DFT results

Crystal & Symmetry & System & Method & Calculated band gap Eg [eV] \\
\hline
CsS & P-62m & - & PBEsol+D3 & 1.51 \\
Ta2CN & Cmc21 & - & r2SCAN+SOC & 0.00 \\
Ru3NbGe2(101) slab & P4/mmm & 8.6 Å film & optB88-vdW & 0.00 \\
La8N2P4BiSb & Amm2 & - & DFT (PBEsol) & 0.00 \\